First-principles data

harmonic transition-state theory on r2SCAN+rVV10//rev-vdW-DF2 predicts that the decomposition of Co(CO)3(NO)* to Co(CO)2(NO)* + CO* on C2H5-covered Al/Co-terminated CoAl(110) at 3.3 C2H5/nm² (A = 0.91 nm²) (remark: the same calculation in rev-vdW-DF2 missed its lab check on clean surfaces' barriers; the energy of spin polarization is rev-vdW-DF2's; the saddle has no imaginary mode on a rigid slab; the slab's lower magnetic state isn't used; may be too fast, as any rise to the separated fragments isn't counted; further bonds break past the saddle) has a log10(k1/s⁻¹), forward step, T = 200 °C of 9.8, a log10(k1/s⁻¹), forward step, T = 300 °C of 10.3 and a log10(k1/s⁻¹), forward step, T = 400 °C of 10.6. harmonic transition-state theory on r2SCAN+rVV10//rev-vdW-DF2 gives the reaction Nb(Cp)* → Nb(cyclo[CCHCHCHCH])* + H* on Si-terminated NbSi2(10-12) precovered with 15.6 Si per nm² (1.53 nm² cell) (remark: the same calculation in rev-vdW-DF2 missed its lab check on clean surfaces' barriers; the surface itself rearranges; the layer rearranges into a lower form than its reference; an adsorbed state may be short-lived; the layer has a lower arrangement that the search missed; the saddle has no imaginary mode on a rigid slab; counts from the reactant's rearranged layer; the layer is metastable; the barrier may be too low, as DFT didn't follow the whole path; the saddle is mainly another motion than the bond's breaking; may be too fast, as any rise to the separated fragments isn't counted) a log10(k1/s⁻¹), forward step, T = 200 °C of -5.4, a log10(k1/s⁻¹), forward step, T = 300 °C of -2.4 and a log10(k1/s⁻¹), forward step, T = 400 °C of -0.2. harmonic transition-state theory on optB88-vdW//rev-vdW-DF2 predicts that CH2NCH* → CH2* + HCN* on Al-terminated Ni2Al3(10-11) (remark: the same calculation in rev-vdW-DF2 missed its lab check on barriers) has a log10(k1/s⁻¹), forward step, T = 200 °C of 3.9, a log10(k1/s⁻¹), forward step, T = 300 °C of 5.6, a log10(k1/s⁻¹), forward step, T = 400 °C of 6.7 and a common logarithm of the rate constant of the back reaction in s⁻¹ per site, at 300 °C and unit coverages of -3.4. harmonic transition-state theory on RPBE//rev-vdW-DF2 gives the reaction AlH(CH3)2* → Al(CH3)2* + H* on Al-terminated θ-CuAl2(001) precovered with 2.2 hfac per nm² (1.83 nm² cell, hfac: hexafluoroacetylacetonate) (remark: the layer rearranges into a lower form than its reference; the layer has a lower arrangement that the search missed; counts from the reactant's rearranged layer; the search may have missed a lower arrangement of the layer) a log10(k1/s⁻¹), forward step, T = 200 °C of 7.4, a log10(k1/s⁻¹), forward step, T = 300 °C of 8.5, a log10(k1/s⁻¹), forward step, T = 400 °C of 9.2 and a common logarithm of the rate constant of the back reaction in s⁻¹ per site, at 300 °C and unit coverages of 11.7. harmonic transition-state theory on rev-vdW-DF2 predicts that the reaction CH3NCH2* → CH3NCH* + H* on Sc/Si-terminated ScSi(010) (axes c < a < b) (remark: this method missed its lab check on barriers) has a log10(k1/s⁻¹), forward step, T = 200 °C of 6.8, a log10(k1/s⁻¹), forward step, T = 300 °C of 8.0, a log10(k1/s⁻¹), forward step, T = 400 °C of 8.8, a common logarithm of the rate constant of the back reaction in s⁻¹ per site, at 300 °C and unit coverages of 7.3 and a base-10 logarithm of the reactive sticking coefficient at 300 °C of 0.0. harmonic transition-state theory on r2SCAN+rVV10//rev-vdW-DF2 predicts that the reaction Sc(MeCp)3* → Sc(MeCp)2* + (MeCp)* on Al/Sc-terminated Al3Sc(111) precovered with 3.4 C2H5 per nm² (A = 2.03 nm²) (remark: the same calculation in rev-vdW-DF2 missed its lab check on clean surfaces' barriers; the surface itself rearranges; the layer rearranges into a higher form than its reference, and a lower one may exist; the barrier may be too high, as the path starts above the reactants' lowest state; only an estimate, as no saddle converged; may be too fast, as any rise to the separated fragments isn't counted) has a log10(k1/s⁻¹), forward step, T = 200 °C of -1.7, a log10(k1/s⁻¹), forward step, T = 300 °C of 0.8 and a log10(k1/s⁻¹), forward step, T = 400 °C of 2.5. harmonic transition-state theory on optB88-vdW//rev-vdW-DF2 predicts that breakdown of Al(CH3)F2 already adsorbed on platinum (111) into AlF2* and CH3* (remark: the same calculation in rev-vdW-DF2 missed its lab check on barriers; a bond is so stretched that an adsorbate may be little more than its pieces) has a log10(k1/s⁻¹), forward step, T = 200 °C of 12.0, a log10(k1/s⁻¹), forward step, T = 300 °C of 12.1 and a log10(k1/s⁻¹), forward step, T = 400 °C of 12.2. harmonic transition-state theory on r2SCAN+rVV10//rev-vdW-DF2 predicts that the Me-amd → CH3NC(CH3)NCH2 + H step, all species adsorbed, on the Co/Si-terminated (110) surface of CoSi2 (Me-amd: N,N'-dimethylacetamidinate) (remark: the same calculation in rev-vdW-DF2 missed its lab check on barriers) has a log10(k1/s⁻¹), forward step, T = 200 °C of 4.3, a log10(k1/s⁻¹), forward step, T = 300 °C of 5.7, a log10(k1/s⁻¹), forward step, T = 400 °C of 6.7 and a common logarithm of the rate constant of the back reaction in s⁻¹ per site, at 300 °C and unit coverages of 2.3. harmonic transition-state theory on r2SCAN+rVV10//rev-vdW-DF2 gives the reaction N2H4* + Cl* → NH2NH* + HCl* on Ru(0001) precovered with 5.9 Cl per nm² (A = 1.02 nm²) (remark: the same calculation in rev-vdW-DF2 missed its lab check on clean surfaces' barriers) a 200 °C forward rate constant per site at unit coverages, log10(k/s⁻¹) of -5.7, a 300 °C forward rate constant per site at unit coverages, log10(k/s⁻¹) of -2.4, a 400 °C forward rate constant per site at unit coverages, log10(k/s⁻¹) of 0.0 and a common logarithm of the rate constant of the back reaction in s⁻¹ per site, at 300 °C and unit coverages of 5.8. harmonic transition-state theory on rev-vdW-DF2 gives the reaction cyclo[C(CH3)(NCH3)N(CH3)Si]* → SiC(CH3)(NCH3)2* on Ni/Si-terminated NiSi(010) (axes b < a < c) (remark: this method missed its lab check on barriers; a bond is so stretched that an adsorbate may be little more than its pieces; the barrier may be far too high, as the path may not begin at the reactant's lowest pose) a log10(k1/s⁻¹), forward step, T = 200 °C of 7.3, a log10(k1/s⁻¹), forward step, T = 300 °C of 8.2 and a log10(k1/s⁻¹), forward step, T = 400 °C of 8.9. harmonic transition-state theory on optB88-vdW//rev-vdW-DF2 gives Al(CH2CHCH2)(C2H5)2* → Al(CH2CHCH2)(C2H5)* + C2H5* on Al-terminated NiAl(100) (remark: the same calculation in rev-vdW-DF2 missed its lab check on barriers) a log10(k1/s⁻¹), forward step, T = 200 °C of 7.7, a log10(k1/s⁻¹), forward step, T = 300 °C of 8.7, a log10(k1/s⁻¹), forward step, T = 400 °C of 9.4, a common logarithm of the rate constant of the back reaction in s⁻¹ per site, at 300 °C and unit coverages of 1.8 and a base-10 logarithm of the reactive sticking coefficient at 300 °C of 0.0. harmonic transition-state theory on r2SCAN+rVV10//rev-vdW-DF2 predicts that the reaction hfac* → CF2C(O)CHC(CF3)O* + F* on Al/Cu-terminated η2-CuAl(001) (axes b < c < a) (hfac: hexafluoroacetylacetonate) (remark: the same calculation in rev-vdW-DF2 missed its lab check on barriers) has a log10(k1/s⁻¹), forward step, T = 200 °C of 12.9, a log10(k1/s⁻¹), forward step, T = 300 °C of 12.8, a log10(k1/s⁻¹), forward step, T = 400 °C of 12.8 and a common logarithm of the rate constant of the back reaction in s⁻¹ per site, at 300 °C and unit coverages of -4.7. harmonic transition-state theory on RPBE//rev-vdW-DF2 gives RuCl2(CO)3* + Al* → RuCl(CO)3* + AlCl* on Al-terminated RuAl(100) with an Al precoverage of 14.9 per nm² (A = 1.61 nm²) (remark: the surface itself rearranges; it may split as it lands; the layer is metastable; no saddle was found on the path; may be too fast, as any rise to the separated fragments isn't counted) a 200 °C forward rate constant per site at unit coverages, log10(k/s⁻¹) of 9.3, a 300 °C forward rate constant per site at unit coverages, log10(k/s⁻¹) of 10.0 and a 400 °C forward rate constant per site at unit coverages, log10(k/s⁻¹) of 10.6. harmonic transition-state theory on rev-vdW-DF2 predicts that H2O* dissociation to OH* + H* on Cl/Mo(321) with 7.2 Cl atoms/nm² (A = 1.11 nm²) (remark: this method missed its lab check on clean surfaces' barriers) has a log10(k1/s⁻¹), forward step, T = 200 °C of 11.4, a log10(k1/s⁻¹), forward step, T = 300 °C of 11.6, a log10(k1/s⁻¹), forward step, T = 400 °C of 11.8 and a common logarithm of the rate constant of the back reaction in s⁻¹ per site, at 300 °C and unit coverages of -0.1. harmonic transition-state theory on RPBE//rev-vdW-DF2 predicts that the reaction CH3CH* → CH2CH* + H* on Hf/N-terminated HfN(100) has a log10(k1/s⁻¹), forward step, T = 200 °C of 5.8, a log10(k1/s⁻¹), forward step, T = 300 °C of 7.0, a log10(k1/s⁻¹), forward step, T = 400 °C of 7.8 and a common logarithm of the rate constant of the back reaction in s⁻¹ per site, at 300 °C and unit coverages of 4.5. harmonic transition-state theory on r2SCAN+rVV10//rev-vdW-DF2 gives the reaction NH3* → NH2* + H* on Rh(111) precovered with 1.9 (MeCp) per nm² (1.57 nm² cell) (remark: the same calculation in rev-vdW-DF2 missed its lab check on clean surfaces' barriers; the slab's lower magnetic state isn't used) a log10(k1/s⁻¹), forward step, T = 200 °C of 1.1, a log10(k1/s⁻¹), forward step, T = 300 °C of 3.2, a log10(k1/s⁻¹), forward step, T = 400 °C of 4.7, a common logarithm of the rate constant of the back reaction in s⁻¹ per site, at 300 °C and unit coverages of 2.9 and a log10 of the reactive sticking coefficient at 300 °C, neglecting site blocking by the layer of -4.4. harmonic transition-state theory on r2SCAN+rVV10//rev-vdW-DF2 gives the reaction MoCl4* + SiI3* → MoCl3* + SiClI3* on Si-terminated hexagonal MoSi2(10-11) (remark: the same calculation in rev-vdW-DF2 missed its lab check on barriers; the surface itself rearranges; an adsorbate has partly split; a lower path, on which other bonds change too, may exist) a 200 °C forward rate constant per site at unit coverages, log10(k/s⁻¹) of -6.5, a 300 °C forward rate constant per site at unit coverages, log10(k/s⁻¹) of -3.2 and a 400 °C forward rate constant per site at unit coverages, log10(k/s⁻¹) of -0.8. harmonic transition-state theory on r2SCAN+rVV10//rev-vdW-DF2 gives the dissociation of adsorbed Ta(CH3)3Cl2 into adsorbed Ta(CH3)3Cl and Cl on the I-covered, Si-terminated TaSi2(10-12) surface (6.5 I nm⁻²) (A = 1.53 nm²) (remark: the same calculation in rev-vdW-DF2 missed its lab check on clean surfaces' barriers; the surface itself rearranges; an adsorbed state may be short-lived; the saddle has no imaginary mode on a rigid slab; the layer rearranges into a higher form than its reference, and a lower one may exist; the search may have missed a lower arrangement of the layer; the saddle is mainly another motion than the bond's breaking; may be too fast, as any rise to the separated fragments isn't counted) a log10(k1/s⁻¹), forward step, T = 200 °C of -8.3, a log10(k1/s⁻¹), forward step, T = 300 °C of -5.1 and a log10(k1/s⁻¹), forward step, T = 400 °C of -2.9. harmonic transition-state theory on r2SCAN+rVV10//rev-vdW-DF2 gives the reaction SiHCl3* → SiCl3* + H* on Ni-terminated δ-Ni2Si(100) (axes b < a < c) precovered with 2.9 PF3 per nm² (1.05 nm² cell) (remark: the same calculation in rev-vdW-DF2 missed its lab check on clean surfaces' barriers; the layer rearranges into a higher form than its reference, and a lower one may exist; an adsorbed state may be short-lived; it may split as it lands) a log10(k1/s⁻¹), forward step, T = 200 °C of 12.8, a log10(k1/s⁻¹), forward step, T = 300 °C of 12.9 and a log10(k1/s⁻¹), forward step, T = 400 °C of 13.0. harmonic transition-state theory on r2SCAN+rVV10//rev-vdW-DF2 gives the reaction SiHCl3* → SiHCl2* + Cl* on Si-terminated MnP-type RhSi(011) (axes b < a < c) precovered with 20.2 Rh per nm² (A = 1.58 nm²) (remark: the same calculation in rev-vdW-DF2 missed its lab check on clean surfaces' barriers; an adsorbed state may be short-lived; it may split as it lands; the saddle is mainly another motion than the bond's breaking) a log10(k1/s⁻¹), forward step, T = 200 °C of 11.2, a log10(k1/s⁻¹), forward step, T = 300 °C of 11.4 and a log10(k1/s⁻¹), forward step, T = 400 °C of 11.6. harmonic transition-state theory on rev-vdW-DF2 predicts that the reaction Cu(P(CH3)3)(Cp)* + O* → Cu(P(CH3)3)* + cyclo[CH(O)CHCHCHCH]* on Cu(111) (remark: this method missed its lab check on barriers; only an estimate, as no saddle converged) has a 200 °C forward rate constant per site at unit coverages, log10(k/s⁻¹) of 7.3, a 300 °C forward rate constant per site at unit coverages, log10(k/s⁻¹) of 8.1, a 400 °C forward rate constant per site at unit coverages, log10(k/s⁻¹) of 8.7 and a common logarithm of the rate constant of the back reaction in s⁻¹ per site, at 300 °C and unit coverages of 12.3. harmonic transition-state theory on optB88-vdW//rev-vdW-DF2 gives the reaction OCHCC(O)O* → CHCC(O)O* + O* on Ir(100) (remark: the same calculation in rev-vdW-DF2 missed its lab check on barriers; the barrier may be too low, as DFT didn't follow the whole path) a log10(k1/s⁻¹), forward step, T = 200 °C of 2.5, a log10(k1/s⁻¹), forward step, T = 300 °C of 4.4, a log10(k1/s⁻¹), forward step, T = 400 °C of 5.7 and a common logarithm of the rate constant of the back reaction in s⁻¹ per site, at 300 °C and unit coverages of 5.8. harmonic transition-state theory on rev-vdW-DF2 gives the reaction Ti(CH3)2Cp2* + H* → Ti(CH3)2(Cp)* + CpH* on N/Ti-terminated TiN(100) (remark: this method missed its lab check on barriers; only an estimate, as no saddle converged) a 200 °C forward rate constant per site at unit coverages, log10(k/s⁻¹) of -5.4, a 300 °C forward rate constant per site at unit coverages, log10(k/s⁻¹) of -2.3, a 400 °C forward rate constant per site at unit coverages, log10(k/s⁻¹) of 0.0 and a common logarithm of the rate constant of the back reaction in s⁻¹ per site, at 300 °C and unit coverages of -9.3. harmonic transition-state theory on r2SCAN+rVV10//rev-vdW-DF2 gives the reaction NH3* → NH2* + H* on Si/Ti-terminated C54-TiSi2(131) (axes a < b < c) (remark: the same calculation in rev-vdW-DF2 missed its lab check on barriers) a log10(k1/s⁻¹), forward step, T = 200 °C of 2.2, a log10(k1/s⁻¹), forward step, T = 300 °C of 3.9, a log10(k1/s⁻¹), forward step, T = 400 °C of 5.2, a common logarithm of the rate constant of the back reaction in s⁻¹ per site, at 300 °C and unit coverages of 5.7 and a base-10 logarithm of the reactive sticking coefficient at 300 °C of 0.0. harmonic transition-state theory on r2SCAN+rVV10//rev-vdW-DF2 gives Si2Cl6* → SiCl2SiCl3* + Cl* over Si-terminated Mo3Si(110) in the presence of 3.0 PF3 per nm² (A = 1.35 nm²) (remark: the same calculation in rev-vdW-DF2 missed its lab check on clean surfaces' barriers; the layer rearranges into a higher form than its reference, and a lower one may exist; may be too fast, as any rise to the separated fragments isn't counted) a log10(k1/s⁻¹), forward step, T = 200 °C of 6.8, a log10(k1/s⁻¹), forward step, T = 300 °C of 7.6 and a log10(k1/s⁻¹), forward step, T = 400 °C of 8.2. harmonic transition-state theory on RPBE//rev-vdW-DF2 predicts that Si2Cl6* → SiCl2SiCl3* + Cl* on a CoSi(100) slab (Co/Si-terminated) with a preadsorbed EtCp coverage of 1.9 nm⁻² (A = 1.56 nm²) (remark: may be too fast, as any rise to the separated fragments isn't counted; the reactant is unbound in this method, so this means little) has a log10(k1/s⁻¹), forward step, T = 200 °C of 12.2, a log10(k1/s⁻¹), forward step, T = 300 °C of 12.3 and a log10(k1/s⁻¹), forward step, T = 400 °C of 12.4. harmonic transition-state theory on r2SCAN+rVV10//rev-vdW-DF2 predicts that scission of Al(CH3O)(CH3)* into Al(CH3O)* and CH3* on Al-terminated ZrAl3 (110) in the D0₂₃ (ZrAl3-type) structure (remark: the same calculation in rev-vdW-DF2 missed its lab check on barriers) has a log10(k1/s⁻¹), forward step, T = 200 °C of 3.0, a log10(k1/s⁻¹), forward step, T = 300 °C of 4.8, a log10(k1/s⁻¹), forward step, T = 400 °C of 6.0 and a common logarithm of the rate constant of the back reaction in s⁻¹ per site, at 300 °C and unit coverages of 11.9.